## Pd₂Al₃ (P-3m1, trigonal), D5₁₃ structure, (11-20)[0001] shear, all other stress components relaxed
r2SCAN results
remark: the indices depend on the axes' setting, which may be turned 180° about c from the usual one
volume change (at 18.4% shear strain): 0.9 %
volume change (at 19.2% shear strain): 0.7 %
volume change (at 21% shear strain): -1.5 %

## amorphous oxide of Ga and Zn in the atomic ratio 1:5, Zn atom (neighbours O at 1.91, 1.96, 1.98 and 2.19 Å; nearest metal Zn at 2.87 Å; 4.74 Å from the defect) at an O vacancy holding one H (charge 0; as H on metal; the missing O was bonded to 1 Ga and 3 Zn; nearest metals Zn at 1.6 Å, Ga at 1.9 Å, Zn at 2.3 Å, Zn at 2.3 Å and Ga at 3.2 Å)
LAK on r²SCAN geometries results
remark: a learned potential made the glass; it may ionize in a larger cell; this form is never the stable one in HSE06
net s spin on the atom (in its PAW sphere): 0.002 electrons
net p spin on the atom (in its PAW sphere): 0.000 electrons
net d spin on the atom (in its PAW sphere): 0.003 electrons

## vacancy-compensated Sc-doped Pca2₁ HfO₂, Sc on 12.5% of cation sites and vacancies on 3.12% of O sites, (111) film, 0% biaxial strain, Hf₂₈Sc₄O₆₂ SQS cell, homogeneous polarization switching via the tetragonal phase
r2SCAN results
remark: the same calculation in r2SCAN+rVV10 missed its lab check; the tetragonal structure is distorted; real films switch at far lower fields
intrinsic coercive field from the path's steepest slope (forward): 17.7 MV/cm
intrinsic coercive field from the path's steepest slope (backward): 9.3 MV/cm

## clean Si(001)-(2×1) surface, band of the bend of GeH bonded to three Si (2 modes per cell) at the reacting site after the step SiH2Cl2(g) → SiHCl2* + H* (at neighbouring atoms of two dimers in one row (bare Ge and bare Ge)), cell area 2.4 nm²
r²SCAN+rVV10 results
remark: not checked against measurements; the product may have lower forms
infrared intensity (per cell, field normal to the surface): 0.0 km/mol